Q: What does RPBE give for a single Co adatom on Mo(110) with Co in a quarter of its top layer (remark: the same calculation in r2SCAN+rVV10 missed its lab check on metal adatoms; the added element's arrangement is assumed)?
A: The energy change on adsorbing an isolated atom on the surface (negative if bound) is -3.997 eV.

Task: estimate the HSE06 (relaxed in HSE06) result for a V_O filled by one H in amorphous In-Ga-O, In:Ga = 1:1 (mean value over the sites) (remark: a learned potential made the glass; not checked against measurements).
Answer: reaction energy per H atom for vacancy filling by H2 gas (negative if favourable), vacancy charge 0 empty and +1 filled, E_F at the conduction band minimum -0.23 eV and reaction energy per H atom for vacancy filling by H2 gas (negative if favourable), vacancy charge +2 empty and +1 filled, E_F at the conduction band minimum -0.34 eV

Task: estimate the RPBE on rescaled r²SCAN geometries result for a free-standing (100) nanofilm (thickness 1.75 nm) of CoSi (cobalt silicide) in P2_13, #198 (32 atomic layers, both surfaces Co/Si-terminated and cut 1.32 Å above the next Co/Si plane, T = 300 K, transport along the lower-conductivity in-plane <100> direction) (remark: not checked against measurements; functionals differ widely on its moments).
Answer: ballistic conductance per unit width at E − E_F = -0.2 eV 5.45 G₀/nm, ballistic conductance per unit width at E − E_F = -0.1 eV 5.27 G₀/nm, ballistic conductance per unit width at E − E_F = +0.1 eV 4.17 G₀/nm and ballistic conductance per unit width at E − E_F = +0.2 eV 3.96 G₀/nm

Task: estimate the r2SCAN result for Pt on Zn's site in ZnInGaO4 in R3m (ordered model, charge +2, 2 unpaired electrons).
Answer: d(Pt–O) to the closest O atom 1.99 Å, radial force constant of the shortest Pt–O pair 11.8 eV/Å², d(Pt–O) for the 2nd–4th nearest O atoms 2.03 Å, radial force constant k_r between Pt and each of the 2nd to 4th closest neighbouring O atoms 6.5 eV/Å², separation between platinum and its 5th closest neighboring oxygen atom 2.06 Å and spring constant along the line from platinum to the 5th closest oxygen atom 9.2 eV/Å²

Task: estimate the PBEsol result for the jump of one host Ni atom into a neighboring Ni vacancy in Ni2Si in Pnma (2.61 Å jump with fractional vector 0.37, 0, 0.27, from the 4c Ni site whose nearest neighbor is Si at 2.32 Å to the 4c Ni site whose nearest neighbor is Si at 2.29 Å) (remark: not checked against measurements).
Answer: forward hop barrier 1.48 eV and migration energy of the reverse jump, E_m,rev 1.41 eV

Q: What does transition-state theory on r²SCAN+rVV10 give for the reaction O-H* + MoO2Br2 → O-MoO2Br* + HBr on Cu2O(100) with 5.6 bridging OH per nm² (a model of copper's native oxide) (1.43 nm² cell, gas at 10 Pa) (remark: not checked against measurements)?
A: The E_a for desorption of the gaseous product (Arrhenius, 250 °C) is 0.40 eV, the log10(ν_des / s⁻¹) of the gaseous product at 250 °C is 14.9 and the log10 of the desorption rate constant of the gaseous product in s⁻¹ at 250 °C is 11.1.

Q: What does LC-ωPBE-D3(BJ)/SMD//B3LYP-D4 give for the aqueous cleavage of the Si-O bond of Si(OH)3-OSiH3 (a cluster model of SiO2) by NH2O⁻ (3 further explicit waters, etchant at 1 mol/L, associative path) (remark: this method missed its lab check)?
A: The Gibbs free energy of association of the separated reactants into the reactant complex at 25 °C is -30.0 kJ/mol, the Gibbs energy of activation Δ‡G for TS1 measured from the isolated reactants (formation of the Si-O bond, 25 °C) is 15.0 kJ/mol, the free energy of the adduct intermediate relative to the isolated reactants at 25 °C is 2.7 kJ/mol, the Gibbs energy at 25 °C of the second transition state, where the silicon–oxygen bond breaks, referenced to infinitely separated reactants is 32.8 kJ/mol and the free energy of the product complex with respect to the isolated reactants at 25 °C is -5.9 kJ/mol.

Task: estimate the r²SCAN with spin–orbit coupling result for YNiGa2 in Cmcm (r2SCAN structure, axes a < c < b).
Answer: ballistic conductance per unit area across the (111) plane 0.487 ×10¹⁵ S/m²

Q: What does HSE06 (partly with r²SCAN force constants) + T-matrix and Boltzmann transport give for the nitrogen monovacancy (V_N) in wurtzite AlN in P6_3mc, #186 (BTE-RTA, T = 300 K, q = +3, n_def = 1e20 cm⁻³, carrier-phonon scattering not included) (remark: the same calculation in r2SCAN missed its lab check on dopants that give free carriers; the defect's scattering is probably a little low; a lower structure may have been missed; this charge state may not be the stable one)?
A: The vibrational frequency below which modes carry 50% of the phonon heat flux is 3.1 THz and the phonon mean free path ℓ at which the normalised accumulated κ is 50% is 600 nm.

Q: What does optB88-vdW//rev-vdW-DF2 give for the SiFN(CH3)2* → SiN(CH3)2* + F* step on the Si-terminated RhSi(011) slab (MnP prototype, axes b < a < c) (remark: the same calculation in rev-vdW-DF2 missed its lab check)?
A: The reaction barrier measured from the adsorbed reactant is 0.86 eV.

Task: estimate the HSE06-D3(BJ)//r²SCAN+rVV10 result for the reaction Ru(tmm)(CO)3 → Ru(tmm)(CO)2* + CO (Ru(tmm)(CO)3 = tricarbonyl(trimethylenemethane)ruthenium) at a full inhibitor layer of acetic acid (bound by AcOH + OH* → C2H3O2* + H2O; 4.1 per nm²), less one molecule per cell, on amorphous MoO3 with 4.1 OH/nm² (model of the native oxide on Mo) (in-plane cell area 1.46 nm²) (remark: not checked against measurements; a structure isn't fully relaxed; one patch of a glass that a learned potential made; the reference layer relaxed to a lower form).
Answer: final-state energy with products adsorbed, relative to reactants at infinite separation 0.61 eV

Task: estimate the ωB97M-V//ωB97X-D3(BJ) result for electron-impact ion-pair formation from gas-phase HfF4(NH3) giving HfF3(NH3)⁺ and F⁻ (remark: not checked against measurements).
Answer: thermochemical reaction threshold ΔE(0 K) 9.53 eV

Task: estimate the r²SCAN ΔSCF on r²SCAN+rVV10 geometries result for a surface Ge atom (bonded to H and 2 Ge, and to Al of the adsorbate; 0.2 Å above the adsorbate-free surface's top heavy atom) beside reacted AlMe2(OiPr) (inserted into a surface Ge-Si bond) on H/Si0.5Ge0.5(100)-(2×1) with two H per dimer, one on each atom (adsorbed at a surface density of 0.82 × 10¹⁴ per cm²) (remark: its lab check passed, but had no case like this; one random arrangement of the alloy; a 3p hole stands in for the 3d one; other products may be lower).
Answer: Ge 3d5/2 core-level binding energy (CLBE, from the surface's pre-adsorption vacuum level, aligned to one measured peak) 33.37 eV, Ge 3d5/2 relative binding energy (substrate line set to zero) -0.26 eV, Ge 3d5/2 core-level shift excluding final-state screening, relative to the same line of the substrate -0.51 eV and screening component of the substrate-referenced germanium 3d5/2 binding-energy shift 0.25 eV

Q: What does a mean-field microkinetic model on rev-vdW-DF2 (worse than guessing on published processes) give for thermal ALD of NiSi on Ni/Si-terminated NiSi(111) from Ni(CO)4, then SiH3CH3 (doses: 10 Pa for 2 s then 100 Pa for 10 s, with 5 s purges) (remark: this model missed its lab check; growth from the precursor alone may be false; the model has no sink for the precursor's carbon, so any that stays limits growth; saturation is unsure, as dense layers rebuild the surface; no growth of NiSi, with solid C favoured; that may be false, as this functional puts deposition too far uphill; not yet steady)?
A: The net Ni loading per cycle at T = 200 °C is 0.025 atoms/nm², the net Si loading per cycle at T = 200 °C is 0.0056 atoms/nm², the net Ni loading per cycle at T = 300 °C is 0.00 atoms/nm² and the net Si loading per cycle at T = 300 °C is 0.011 atoms/nm².

Task: estimate the ωB97X-D3(BJ) result for gaseous Al(OAc)3 (name: tris(acetato)aluminium).
Answer: net atomic charge of aluminum in the Hirshfeld scheme 0.51 e and Hirshfeld charge on each acetato ligand -0.17 e

Task: estimate the ωB97M-V//ωB97X-D3(BJ) result for removal of one neutral fluorine atom from gaseous OsO2F⁻ to leave OsO2⁻ (remark: not checked against measurements).
Answer: energy of dissociation at 0 K 4.68 eV

Q: What does PBE0-D3(BJ)//ωB97X-D3(BJ) give for electron-impact ion-pair formation from gas-phase AlFBr giving AlF⁺ and Br⁻ (remark: not checked against measurements)?
A: The thermochemical reaction threshold ΔE(0 K) is 8.69 eV.

Task: estimate the LDA result for wurtzite AlN with Sc on 27.1% of the cation sites ((0001) film at 0% biaxial strain, one quasi-random Al35Sc13N48 cell, single domain) (remark: not checked against measurements).
Answer: effective thin-film piezoelectric coefficient d33,f (substrate-clamped, along the surface normal) 11.24 pm/V

Task: estimate the r2SCAN result for self-trapped holes (a peroxide at charge +2) in amorphous Ga2O3 (charge +2, as a peroxide ion, with O bonded to Ga at 1.86 Å, Ga at 2.01 Å, and O bonded to Ga at 1.85 Å, Ga at 2.27 Å) (remark: a learned potential made the glass).
Answer: r(O–O) 1.482 Å, wavenumber of the highest harmonic normal mode of the defect in a frozen host 904 1/cm and mean Bader charge on those oxygen atoms -0.71 e

Q: What does HISS give for a Si vacancy (V_Si) in sinoite (Si2N2O) (spin-polarized, total moment 0 μB at charge state 0 and 1 μB at charge state -1, not the lowest-energy structure but a metastable one at charge state 0) (remark: one charge is never the lowest (negative U))?
A: The ΔQ (0/-1) is 7.72 amu^½ Å and the maximum atomic displacement between charge states 0 and -1 is 0.81 Å.

Task: estimate the r2SCAN result for an Al–vacancy defect pair (Al_Si–V_N) in β-Si3N4 in P6_3/m, #176 (charge +2, on the N site with 3 Si at 1.73 Å, atom: Al with 3 N at 1.76 Å, part of the defect).
Answer: ground-state Bader charge of Al 2.38 e

Q: What does LDA give for Hf0.25Zr0.75O2 in the polar orthorhombic phase (space group Pca2_1, No. 29) with uncompensated V_O on 1.56% of O sites (relaxed lattice parameters and positions (zero stress), one Zr24Hf8O63 SQS, no configurational averaging) (remark: not checked against measurements)?
A: The unit-cell edge length a is 5.204 Å, the lattice parameter b is 5.007 Å and the unit-cell edge c is 5.012 Å.

Q: What does r²SCAN on r²SCAN+rVV10 geometries give for a substrate-free ZrO2 film 12 cation layers thick, cut parallel to the (110) plane of the tetragonal P42/nmc crystal (Miller indices referred to a 3.6 × 3.6 × 5.2 Å cell, clean surface) (remark: not checked against measurements)?
A: The relative energy of the parent bulk polymorph, referenced to bulk monoclinic P21/c is 79.8 meV per cation.

Task: estimate the HISS result for an N dangling bond (backed by two Si) near the interface of Si3N4 on the polar faces of GaN (2.4 Å into the amorphous Si3N4 from interface 2, the N face, (000-1), of GaN against Si3N4, total charge 0, reaction: N-H + H′2 → N-H′ + HH′) (remark: one path at one site in one model; an end point may not be fully relaxed; the path dips below its start; not checked against measurements).
Answer: energy of reaction (final minus initial state) 0.00 eV